## Sn2GeSi (P3m1), +1.5% biaxial strain in the (0001) plane
PET-OMAD-S (machine-learned potential) results
mean atomic volume: 28 Å³ per atom